Calculated properties

We ran DFT-r2SCAN on tetragonal LaAuZnAl₂ (No. 119) and found that its bare Drude plasma energy is 5.42 eV, its minimum unscreened plasma energy over polarizations is 5.26 eV, its lowest plasmon energy is 13.11 eV, its percentage of solar radiation absorbed by an opaque slab is 40 %, its VLT (10 nm film) is 22 % and its spectral width of the hyperbolic regime is 0.00 eV.
When Sc2RhIr (P4/mmm) is calculated with DFT-r2SCAN, the bare Drude plasma energy is 3.59 eV, the minimum unscreened plasma energy over polarizations is 3.44 eV, the lowest plasmon energy is 11.24 eV, the localized surface plasmon resonance quality factor −ε_1/ε_2 at 633 nm is 0.75, the percentage of solar radiation absorbed by an opaque slab is 39 % and the VLT (10 nm film) is 44 %.
We ran r2SCAN+rVV10 on cubic Rb₄CePa₃S₁₂ (No. 229) and found that its bare Drude plasma energy is 1.71 eV, its lowest plasmon energy is 0.65 eV, its optical transparency window width ΔE above the plasmon is 0.54 eV, its percentage of solar radiation absorbed by an opaque slab is 78 %, its VLT (10 nm film) is 60 % and its mean imaginary part of the interband dielectric function from 800 to 2500 nm is 0.87.
We ran DFT-r2SCAN on Pd6ZnAl5 (Immm) and found that its bare Drude plasma energy is 7.82 eV, its minimum unscreened plasma energy over polarizations is 7.64 eV, its lowest plasmon energy is 18.25 eV, its localized surface plasmon resonance quality factor −ε_1/ε_2 at 633 nm is 5.0, its percentage of solar radiation absorbed by an opaque slab is 23 % and its VLT (10 nm film) is 71 %.
We ran DFT-r2SCAN on cubic Ti₆RhAu (No. 200) and found that its bare Drude plasma energy is 3.06 eV, its minimum unscreened plasma energy over polarizations is 3.01 eV, its lowest plasmon energy is 13.88 eV, its localized surface plasmon resonance quality factor −ε_1/ε_2 at 633 nm is 0.47, its percentage of solar radiation absorbed by an opaque slab is 37 % and its VLT (10 nm film) is 23 %.
When orthorhombic ordered Hf₀.₅Zr₀.₅Ir (No. 63) is calculated with DFT-r2SCAN, the bare Drude plasma energy is 4.18 eV, the minimum unscreened plasma energy over polarizations is 2.19 eV, the lowest plasmon energy is 13.90 eV, the percentage of solar radiation absorbed by an opaque slab is 44 %, the VLT (10 nm film) is 22 % and the spectral width of the hyperbolic regime is 0.00 eV.
We ran DFT-r2SCAN on Y8As3PS3 (R-3m) and found that its bare Drude plasma energy is 3.02 eV, its minimum unscreened plasma energy over polarizations is 2.95 eV, its lowest plasmon energy is 16.60 eV, its percentage of solar radiation absorbed by an opaque slab is 57 %, its VLT (10 nm film) is 67 % and its spectral width of the hyperbolic regime is 0.00 eV.
When orthorhombic La₃MgN (No. 47) is calculated with r2SCAN+rVV10, the bare Drude plasma energy is 3.73 eV, the minimum unscreened plasma energy over polarizations is 3.31 eV, the lowest plasmon energy is 11.21 eV, the localized surface plasmon resonance quality factor −ε_1/ε_2 at 633 nm is 0.54, the percentage of solar radiation absorbed by an opaque slab is 40 % and the VLT (10 nm film) is 38 %.
We ran DFT-r2SCAN on V5Co (Cmmm) and found that its bare Drude plasma energy is 5.21 eV, its minimum unscreened plasma energy over polarizations is 4.74 eV, its lowest plasmon energy is 10.74 eV, its localized surface plasmon resonance quality factor −ε_1/ε_2 at 633 nm is 0.15, its percentage of solar radiation absorbed by an opaque slab is 35 % and its VLT (10 nm film) is 17 %.
When tetragonal La₂Rh₃AuSb₄ (No. 115) is calculated with DFT-r2SCAN, the bare Drude plasma energy is 3.84 eV, the minimum unscreened plasma energy over polarizations is 2.54 eV, the lowest plasmon energy is 14.82 eV, the percentage of solar radiation absorbed by an opaque slab is 48 %, the VLT (10 nm film) is 32 % and the spectral width of the hyperbolic regime is 0.00 eV.
We ran DFT-r2SCAN on Nb3VSn2C2 (P3m1) and found that its bare Drude plasma energy is 5.04 eV, its minimum unscreened plasma energy over polarizations is 3.56 eV, its lowest plasmon energy is 18.08 eV, its localized surface plasmon resonance quality factor −ε_1/ε_2 at 633 nm is 0.07, its percentage of solar radiation absorbed by an opaque slab is 41 % and its VLT (10 nm film) is 30 %.
We ran DFT-r2SCAN on orthorhombic Mg₂Zr₃PdPt₂Al (No. 38) and found that its bare Drude plasma energy is 3.46 eV, its minimum unscreened plasma energy over polarizations is 2.43 eV, its lowest plasmon energy is 14.93 eV, its localized surface plasmon resonance quality factor −ε_1/ε_2 at 633 nm is 0.27, its percentage of solar radiation absorbed by an opaque slab is 40 % and its VLT (10 nm film) is 23 %.
When tetragonal Hf₈Si (No. 139) is calculated with DFT-r2SCAN, the bare Drude plasma energy is 3.03 eV, the localized surface plasmon resonance quality factor −ε_1/ε_2 at 633 nm is 0.29, the percentage of solar radiation absorbed by an opaque slab is 38 %, the VLT (10 nm film) is 26 % and the mean imaginary part of the interband dielectric function from 800 to 2500 nm is 60.
When La4Ag3Au (Pmm2) is calculated with DFT-r2SCAN, the bare Drude plasma energy is 3.22 eV, the minimum unscreened plasma energy over polarizations is 3.11 eV, the lowest plasmon energy is 11.04 eV, the localized surface plasmon resonance quality factor −ε_1/ε_2 at 633 nm is 0.89, the percentage of solar radiation absorbed by an opaque slab is 38 % and the VLT (10 nm film) is 44 %.
When hexagonal CaMgIn₆ (No. 187) is calculated with DFT-r2SCAN, the bare Drude plasma energy is 6.92 eV, the minimum unscreened plasma energy over polarizations is 6.78 eV, the lowest plasmon energy is 11.33 eV, the localized surface plasmon resonance quality factor −ε_1/ε_2 at 633 nm is 2.0, the percentage of solar radiation absorbed by an opaque slab is 14 % and the VLT (10 nm film) is 18 %.
We ran DFT-r2SCAN on HoNi4As2 (P42/mnm) and found that its bare Drude plasma energy is 2.96 eV, its minimum unscreened plasma energy over polarizations is 2.56 eV, its lowest plasmon energy is 18.88 eV, its localized surface plasmon resonance quality factor −ε_1/ε_2 at 633 nm is 0.15, its percentage of solar radiation absorbed by an opaque slab is 44 % and its VLT (10 nm film) is 34 %.
When NiCuZn2 (Fm-3m) is calculated with DFT-r2SCAN, the bare Drude plasma energy is 8.15 eV, the lowest plasmon energy is 13.66 eV, the localized surface plasmon resonance quality factor −ε_1/ε_2 at 633 nm is 1.1, the percentage of solar radiation absorbed by an opaque slab is 28 %, the VLT (10 nm film) is 44 % and the mean imaginary part of the interband dielectric function from 800 to 2500 nm is 5.5.
When tetragonal Ti₂MnRh (No. 123) is calculated with DFT-r2SCAN, the bare Drude plasma energy is 2.80 eV, the minimum unscreened plasma energy over polarizations is 2.47 eV, the lowest plasmon energy is 10.38 eV, the percentage of solar radiation absorbed by an opaque slab is 42 %, the VLT (10 nm film) is 14 % and the spectral width of the hyperbolic regime is 0.00 eV.
When hexagonal ScZrZn₆ (No. 187) is calculated with DFT-r2SCAN, the bare Drude plasma energy is 3.99 eV, the minimum unscreened plasma energy over polarizations is 3.89 eV, the lowest plasmon energy is 14.46 eV, the localized surface plasmon resonance quality factor −ε_1/ε_2 at 633 nm is 0.16, the percentage of solar radiation absorbed by an opaque slab is 39 % and the VLT (10 nm film) is 30 %.
We ran DFT-r2SCAN on monoclinic La₃Ag₄Ga₂ (No. 12) and found that its bare Drude plasma energy is 3.46 eV, its minimum unscreened plasma energy over polarizations is 2.88 eV, its lowest plasmon energy is 11.67 eV, its localized surface plasmon resonance quality factor −ε_1/ε_2 at 633 nm is 0.58, its percentage of solar radiation absorbed by an opaque slab is 38 % and its VLT (10 nm film) is 36 %.
We ran DFT-r2SCAN on EuRuGe (P4/nmm) and found that its bare Drude plasma energy is 1.93 eV, its minimum unscreened plasma energy over polarizations is 1.71 eV, its lowest plasmon energy is 14.42 eV, its percentage of solar radiation absorbed by an opaque slab is 51 %, its VLT (10 nm film) is 33 % and its spectral width of the hyperbolic regime is 0.00 eV.
When Zr4IrZn (I422) is calculated with DFT-r2SCAN, the bare Drude plasma energy is 2.59 eV, the minimum unscreened plasma energy over polarizations is 2.15 eV, the lowest plasmon energy is 16.34 eV, the localized surface plasmon resonance quality factor −ε_1/ε_2 at 633 nm is 0.27, the percentage of solar radiation absorbed by an opaque slab is 36 % and the VLT (10 nm film) is 24 %.
We ran DFT-r2SCAN on rhombohedral CoNi (No. 166) and found that its bare Drude plasma energy is 7.56 eV, its minimum unscreened plasma energy over polarizations is 6.85 eV, its lowest plasmon energy is 11.89 eV, its localized surface plasmon resonance quality factor −ε_1/ε_2 at 633 nm is 0.49, its percentage of solar radiation absorbed by an opaque slab is 28 % and its VLT (10 nm film) is 19 %.
When monoclinic Zn₄Ga₄Sn (No. 12) is calculated with DFT-r2SCAN, the bare Drude plasma energy is 8.43 eV, the minimum unscreened plasma energy over polarizations is 7.16 eV, the lowest plasmon energy is 13.40 eV, the localized surface plasmon resonance quality factor −ε_1/ε_2 at 633 nm is 1.3, the percentage of solar radiation absorbed by an opaque slab is 15 % and the VLT (10 nm film) is 11 %.
We ran r2SCAN+rVV10 on monoclinic BiIn₂SnSe₄ (No. 10) and found that its bare Drude plasma energy is 3.75 eV, its minimum unscreened plasma energy over polarizations is 3.48 eV, its lowest plasmon energy is 14.98 eV, its localized surface plasmon resonance quality factor −ε_1/ε_2 at 633 nm is 0.00, its percentage of solar radiation absorbed by an opaque slab is 44 % and its VLT (10 nm film) is 19 %.
We ran DFT-r2SCAN on tetragonal Y₅Ir₂Au (No. 140) and found that its bare Drude plasma energy is 2.21 eV, its minimum unscreened plasma energy over polarizations is 1.83 eV, its lowest plasmon energy is 12.50 eV, its localized surface plasmon resonance quality factor −ε_1/ε_2 at 633 nm is 0.17, its percentage of solar radiation absorbed by an opaque slab is 41 % and its VLT (10 nm film) is 26 %.
We ran DFT-r2SCAN on AgIn3Sn2 (Cmmm) and found that its bare Drude plasma energy is 7.69 eV, its minimum unscreened plasma energy over polarizations is 5.75 eV, its lowest plasmon energy is 11.51 eV, its localized surface plasmon resonance quality factor −ε_1/ε_2 at 633 nm is 1.7, its percentage of solar radiation absorbed by an opaque slab is 14 % and its VLT (10 nm film) is 13 %.
We ran r2SCAN+rVV10 on monoclinic C₁₀H₈Br₄Cu₂S₈ (No. 14) and found that its bare Drude plasma energy is 0.49 eV, its minimum unscreened plasma energy over polarizations is 0.30 eV, its lowest plasmon energy is 0.96 eV, its optical transparency window width ΔE above the plasmon is 0.15 eV, its percentage of solar radiation absorbed by an opaque slab is 84 % and its VLT (10 nm film) is 88 %.
We ran DFT-r2SCAN on rhombohedral LaMg₂Au₄Zn (No. 166) and found that its bare Drude plasma energy is 5.07 eV, its minimum unscreened plasma energy over polarizations is 3.75 eV, its lowest plasmon energy is 9.98 eV, its localized surface plasmon resonance quality factor −ε_1/ε_2 at 633 nm is 0.66, its percentage of solar radiation absorbed by an opaque slab is 31 % and its VLT (10 nm film) is 23 %.
We ran DFT-r2SCAN on orthorhombic CuPdRhSe₄ (No. 74) and found that its bare Drude plasma energy is 1.30 eV, its minimum unscreened plasma energy over polarizations is 1.18 eV, its lowest plasmon energy is 19.26 eV, its percentage of solar radiation absorbed by an opaque slab is 52 %, its VLT (10 nm film) is 24 % and its spectral width of the hyperbolic regime is 0.00 eV.
When orthorhombic Ca₄CuAl₃ (No. 25) is calculated with DFT-r2SCAN, the bare Drude plasma energy is 3.72 eV, the minimum unscreened plasma energy over polarizations is 1.33 eV, the lowest plasmon energy is 11.41 eV, the localized surface plasmon resonance quality factor −ε_1/ε_2 at 633 nm is 0.66, the percentage of solar radiation absorbed by an opaque slab is 35 % and the VLT (10 nm film) is 40 %.
When hexagonal LaNiPdAl (No. 186) is calculated with DFT-r2SCAN, the bare Drude plasma energy is 4.64 eV, the minimum unscreened plasma energy over polarizations is 3.72 eV, the lowest plasmon energy is 12.47 eV, the percentage of solar radiation absorbed by an opaque slab is 40 %, the VLT (10 nm film) is 28 % and the spectral width of the hyperbolic regime is 0.00 eV.